Simulation summary

formula	symmetry	case	theory	remark	result
rhombohedral BaGa2Al2O7	R32	-	LAK	doubtful: it includes the strain energy of another functional's geometry	E_form -2.60 eV atom⁻¹
PtAg3	Pm-3m	at 12 GPa	EAM (force field)	-	V/N 14.9 Å³/atom
orthorhombic YbI2	Pnma	-	DFT (PBEsol)	doubtful	calculated band gap 0.65 eV
rhombohedral Ti3Si4C7	R3m	under an applied pressure of 1.5 GPa	HSE06 hybrid DFT	-	calculated minimum vertical band gap 1.972 eV; median of the energy distribution of optical transitions 5.022 eV
rhombohedral HfTa2VC3	R3m	-	r2SCAN meta-GGA	-	density 12.27 g/cm3; ⟨dNN⟩ 2.171 Å; unit cell dimension a 3.131 Å; unit-cell parameter c 30.01 Å; average Hf-site bond length (3 nearest neighbors) 2.203 Å
trigonal Fe3CoPdIr	P3m1	-	DFT (PBEsol)	-	speed of sound (longitudinal, polycrystalline) 4.568 km s⁻¹; shear sound speed (polycrystalline) 1.706 km s⁻¹; Debye temperature derived from elastic moduli 248.8 K
rhombohedral Ti2VCr2N5	R3m	-	DFT (PBEsol)	-	unit cell dimension a 2.954 Å; unit-cell parameter c 34.87 Å; density 6.062 g/cm3; ⟨dNN⟩ 2.048 Å
cubic Cs2SiF6	Fm-3m	-	evGW0@PBEsol	-	calculated band gap 11.46 eV
Pb2YSbO6	Fm-3m	-	GW (G0W0 from r²SCAN)	-	calculated band gap 2.99 eV
monoclinic GdY3Sc4O12	Pm	-	r2SCAN meta-GGA	-	magnetic moment per atom 0.35 μB per atom
MgIn	C2/m	-	r2SCAN meta-GGA	-	density 4.990 g/cm3; ⟨dNN⟩ 3.070 Å; unit cell dimension a 11.49 Å; b 3.342 Å; unit-cell parameter c 5.167 Å; β (conventional cell) 111.0 deg
hexagonal Cu3Ag	P6_3/mmc	-	DFT (PBEsol)	-	V/N 12.7 Å³/atom
RbTl3I4	Cmmm	-	HSE06 hybrid DFT	-	unit cell dimension a 10.18 Å; b 14.38 Å; unit-cell parameter c 5.086 Å; density 5.381 g/cm3; ⟨dNN⟩ 3.571 Å
Pb2GeO4	Pnma	-	HSE06 hybrid DFT	-	calculated band gap 4.05 eV
monoclinic C14H24N2NiO15P4	C2/c	under an applied pressure of 1.5 GPa	PBEsol+DMFT	-	maximum PM-phase persistent d-shell moment 1.837 Bohr magnetons; largest instantaneous d-shell magnetic moment 1.884 Bohr magnetons
orthorhombic TaNbPd4	Cmmm	-	DFT (PBEsol)	-	V/N 15.6 Å³/atom
trigonal MgZn2Se2Te	P3m1	-	HSE06 hybrid DFT	-	calculated minimum vertical band gap 1.369 eV; hole eff. mass (directional harmonic avg.) 0.400 m_0
tetragonal Nb5Ir4Pd	P4/mmm	-	r2SCAN meta-GGA	-	unit cell dimension a 2.852 Å; unit-cell parameter c 19.58 Å; density 13.97 g/cm3; ⟨dNN⟩ 2.792 Å; shortest center-to-vertex distance in the Ir coordination polyhedron 2.769 Å; longest Ir–neighbour distance in the first coordination sphere 2.852 Å
monoclinic BiTaSe4	C2/m	-	r²SCAN+D3(BJ)	-	E_form -0.60 eV atom⁻¹
monoclinic HfTiVTa2C5	Pm	(001) in-plane biaxial strain of +2.4%	r2SCAN meta-GGA	-	calculated band gap 0.00 eV
tetragonal Na3Ga	P4/mmm	-	PET-OMat-S (machine-learned potential)	doubtful: it relaxed to a cell whose proportions differ from the given one's by over 8%	E_form 0.02 eV atom⁻¹
tetragonal Ir3Co4Ni	P4mm	-	MACE-MPA-0 (machine-learned potential)	-	softest optical mode frequency at q = 0 (negative if unstable) 60.99 cm-1
MnWB	P4/mbm	on the lattice of MoWB	HSE06 hybrid DFT	-	magnetic moment per atom 1.26 μB per atom
trigonal Na2SnF6	P-31m	-	HSE06 hybrid DFT	-	calculated band gap 7.53 eV
rhombohedral Sb2Te3	R-3m	(10-10) in-plane biaxial strain of -0.75%	DFT-LDA	-	density of states within about 0.2 eV of the Fermi energy 0.290 states/eV per atom
rhombohedral PdHgF6	R-3	-	SevenNet-l3i5+D3(BJ) (machine-learned potential)	-	softest optical mode frequency at q = 0 (negative if unstable) 92.10 cm-1
tetragonal Na2SnH5F	I4mm	-	SevenNet-0 (machine-learned potential)	doubtful: it relaxed to a cell whose proportions differ from the given one's by over 8%	softest optical mode frequency at q = 0 (negative if unstable) 48.10 cm-1
cubic Mo2ZnO4	Fd-3m	+1.5% [110] uniaxial strain, lateral dimensions fixed	r2SCAN meta-GGA	-	density of states within about 0.4 eV of the Fermi energy 0.508 states/eV per atom; E_strain 1.923 meV atom⁻¹; uniaxial tensile stress (negative in compression) 3.985 GPa
tetragonal Mn8Ga	I4/mmm	-	MACE-MPA-0 (machine-learned potential)	-	isotropic shear modulus μ (Hill approximation) 42.05 GPa; Hill-averaged Young's modulus 114.0 GPa; C11 235.6 GPa; C12 47.23 GPa; C13 113.7 GPa; C33 168.2 GPa
cubic RhCoInAl	F-43m	-	PBEsol+DMFT	-	maximum PM-phase persistent d-shell moment 0.340 Bohr magnetons; largest instantaneous d-shell magnetic moment 1.396 Bohr magnetons; quasiparticle mass enhancement factor m*/mb 1.527
monoclinic Pd2Pt7AuAg	Cm	-	EAM (force field)	-	V/N 15.1 Å³/atom
BaAgPTe4	I-4	-	r2SCAN meta-GGA	-	E_form -0.48 eV atom⁻¹